Computed values

1. Mn2MoP (Cmcm, #63): r²SCAN+SOC orbital moment per Mn atom (M ∥ a) 0.026 Bohr magnetons, μ_orb of Mn (spins ∥ c) 0.023 Bohr magnetons
2. P63/mmc CuS(0001) on I4/mmm TiGa3(101): r²SCAN+rVV10 work of separation W_sep 1.73 J m⁻², shortest interfacial contact distance 2.35 Å, contact potential difference V_CPD 1.02 eV
3. In7Ga (Fm-3m): DFT (r2SCAN) hull distance 50 meV atom⁻¹
4. BCl14Zr6 (Cmce, #64): DFT (r2SCAN) number of electrons in occupied 4d states per Zr atom 2.7, number of electrons in occupied 2p states per B atom 2.6, occupied B 2p band centre relative to the VBM -2.17 eV, number of electrons in occupied 3p states per Cl atom 5.4, occupied Cl 3p band centre relative to the VBM -4.34 eV
5. SbTeI (C2/m): revTPSS theoretical VBM–CBM gap 0.84 eV; vs observed: SbTeI (phase not stated): optical gap 1.28 eV (in the basal plane, E perpendicular to c)
6. GaIrPtSc (Pmmm, #47): DFT (r2SCAN) principal EFG component Vzz at the Ir site 13.1 ×10²¹ V/m², ηQ(Ir) 0.37
7. AuCu2Zr2 (P4/mbm, #127): DFT (r2SCAN) principal EFG component Vzz at the Au site 30.1 ×10²¹ V/m², ηQ(Au) 0.00, magnitude of the Au quadrupole coupling constant 399 MHz, highest zero-field quadrupole resonance frequency of the Au nuclei 199 MHz
8. Ba3InS6Y (R-3c, #167), hole carriers: r²SCAN+SOC peak relaxation-time-normalized power factor at 300 K 17 ×10¹⁰ W/(m K² s), peak relaxation-time-normalized power factor at 600 K 27 ×10¹⁰ W/(m K² s), peak relaxation-time-normalized power factor at 900 K 33 ×10¹⁰ W/(m K² s)
9. Ca2Mn2Si2C (C2/m): r²SCAN+SOC m_orb(Mn) for M ∥ b 0.008 Bohr magnetons, m_orb(C) for M ∥ b -0.003 Bohr magnetons, Mn orbital moment for magnetization along [0.24 0 1] 0.006 Bohr magnetons, C orbital moment for magnetization along [0.24 0 1] -0.004 Bohr magnetons
10. Ba2C2F3O6Y (Pbcn, #60), La_Ba: r²SCAN with HSE06 band edges no-phonon line energy for hole trapping by the defect in charge state -1 5.38 eV, reorganisation energy λ for hole capture by a centre of charge -1 1.96 eV, average vibrational quantum for hole capture by a center of charge -1 92 meV, classical activation energy for non-radiative capture of a hole by the defect with charge -1 1.49 eV, luminescence peak if a centre of charge -1 captures a hole radiatively 3.42 eV, FWHM at 300 K of the luminescence from hole capture by a centre of charge -1 1.03 eV
11. Cl8Hg2NiTl2 (C2/m, #12): r²SCAN+U+rVV10 mean Bader effective charge QB of Tl 0.77 e, mean Bader effective charge QB of Hg 0.89 e, mean Bader effective charge QB of Ni 1.16 e, mean Bader effective charge QB of Cl -0.56 e
12. orthorhombic Ta3N5(110) covered by orthorhombic Bi2GeO5(100): r²SCAN+rVV10 with HSE06 band edges (remark: this method missed its lab check) conduction band step from the substrate to the film -0.42 eV
13. GaMn2O6Zn (P1, #1): r²SCAN+U single-axis rms displacement u_rms (Zn, 0 K) 0.042 Å, single-axis rms displacement u_rms (Mn, 0 K) 0.036 Å, single-axis rms displacement u_rms (Ga, 0 K) 0.036 Å, single-axis rms displacement u_rms (O, 0 K) 0.052 Å
14. cubic BeSe(110) covered by cubic Bi2Sn2O7(110): r²SCAN+rVV10 with HSE06 band edges valence band step from the substrate to the film -1.87 eV, conduction band step from the substrate to the film -1.83 eV
15. Au3Er3Sb4 (I-43d, #220), temp. 300 K: DFT (r2SCAN) tunnelling contribution as a percentage of thermal conductivity 9
16. Mg6IrGa2 (P-62m), 193Ir Mössbauer spectrum: DFT (r2SCAN) quadrupole splitting (QS) at the Ir site -0.23 mm/s, principal EFG component Vzz at the Ir site -1.48 ×10²¹ V/m², ηQ(Ir) 0.00
17. MgO6Rh2Ru (R3, #146): DFT (r2SCAN) r.m.s. amplitude of thermal vibration of Mg along the c-axis at T = 298 K 0.072 Å, √⟨u_⊥c²⟩ of Mg at 298 K 0.070 Å, r.m.s. amplitude of thermal vibration of Rh along the c-axis at T = 298 K 0.052 Å, √⟨u_⊥c²⟩ of Rh at 298 K 0.052 Å, r.m.s. amplitude of thermal vibration of Ru along the c-axis at T = 298 K 0.053 Å, √⟨u_⊥c²⟩ of Ru at 298 K 0.053 Å
18. Ge2Ir3Y (P6/mmm, #191), 193Ir Mössbauer spectrum: DFT (r2SCAN) quadrupole splitting (QS) at the Ir site 1.93 mm/s, principal EFG component Vzz at the Ir site 11.7 ×10²¹ V/m², ηQ(Ir) 0.65
19. Ba5GaO11Rh2 (Pnma, #62): r²SCAN shifted to the HSE06 gap 589 nm refractive index 1.53, absorption coefficient at 589 nm from direct transitions 4.7 per μm
20. InPtRu2Sc4 (R-3m, #166): DFT (r2SCAN) principal EFG component Vzz at the Pt site 3.18 ×10²¹ V/m², ηQ(Pt) 0.00
21. 51R-SiC (R3m), holes: r²SCAN+SOC Seebeck coefficient at 600 K and a carrier concentration of 1e+18 cm⁻³ 691 uV/K, Seebeck coefficient at 600 K and a carrier concentration of 1e+19 cm⁻³ 493 uV/K, Seebeck coefficient at 600 K and a carrier concentration of 1e+20 cm⁻³ 297 uV/K
22. FeIr2V (P4/mmm, #123): r²SCAN+SOC μ_orb of V (spins ∥ c) 0.015 Bohr magnetons, μ_orb of Ir (spins ∥ c) 0.016 Bohr magnetons, orbital moment per V atom (M ∥ a) -0.013 Bohr magnetons, orbital moment per Fe atom (M ∥ a) 0.085 Bohr magnetons, orbital moment per Ir atom (M ∥ a) 0.020 Bohr magnetons
23. ZnMnSnF6 (P-31c): r²SCAN+SOC μ_orb of Mn (spins ∥ c) 0.002 Bohr magnetons, m_orb(Mn) for M ∥ [1 −1 0] 0.002 Bohr magnetons
24. γ-CuI (F-43m), on the r2SCAN+rVV10 structure: r²SCAN+rVV10 with independent particles and G0W0's gap electronic contribution to the dielectric constant 5.17; vs observed: electronic permittivity 5.5 (optical dielectric constant)
25. trigonal GeO2(10-10) covered by orthorhombic CaNb2O4(010): r²SCAN+rVV10 with HSE06 band edges valence band step from the substrate to the film 5.10 eV, conduction band step from the substrate to the film 1.76 eV
26. RhPd6Ag (P4/mmm): r²SCAN+SOC magneto-crystalline anisotropy energy density K_MCA 1.39 MJ/m³, E_MCA 1.0 meV per magnetic atom, μ₀H_K 9.8 T, hardness parameter κ 3.72, theoretical limit of the magnetic energy product (BH)_max 25 kJ/m³
27. AuCu2Sc8 (C2/m, #12), 197Au Mössbauer spectrum: DFT (r2SCAN) quadrupole splitting (QS) at the Au site 1.10 mm/s, principal EFG component Vzz at the Au site 10.0 ×10²¹ V/m², ηQ(Au) 0.50
28. half-Heusler RhSbTi: HSE06+SOC intrinsic Seebeck coefficient at 900 K with DOS scattering 665 uV/K
29. Co3Zr/a-SiO2 interface: DFT (r2SCAN) (remark: a learned potential made the glass) W_sep (unrelaxed) 1.908 J m⁻²
30. wolframite-type gallium tantalate, vanadium dopant on a tantalum site: r²SCAN with HSE06 band edges (remark: further charges may be stable) trap level Et − Ev (+3/+4) 0.46 eV
31. CaIrAl2 (Cmcm): DFT (r2SCAN) principal EFG component Vzz at the Ir site 16.1 ×10²¹ V/m², ηQ(Ir) 0.16
32. EuZn (Pm-3m, #221): r²SCAN+U Curie-Weiss temperature θCW -64 K; vs observed: Curie-Weiss temperature 14 K (CsCl type)